Calculated properties

With r2SCAN on r2SCAN+rVV10 geometries, we obtain for a freestanding HfO$_{2}$ membrane with (011) faces and 8 cation layers, derived from the polar oIII polymorph (Pca2_1) (polar c axis, 1×2 supercell, 1 OH⁻ adsorbed on the positive surface and as many H⁺ on the negative surface per 74 Å² cell) (remark: not checked against measurements) a polymorph energy of the bulk from which the slab was cut, measured from the monoclinic (P21/c) bulk of 61.7 meV per cation.
Calculations on a vacuum-separated ZrO$_{2}$ (112) slab containing 8 cation planes and constructed from the tetragonal structure (space group P42/nmc) (pristine surface, indexed using lattice parameters 3.6, 3.6 and 5.2 Å) with one-shot HSE06 on r2SCAN+rVV10 orbitals and geometries (remark: not checked against measurements) yield a polymorph energy of the bulk from which the slab was cut, measured from the monoclinic (P21/c) bulk of 96.6 meV per cation.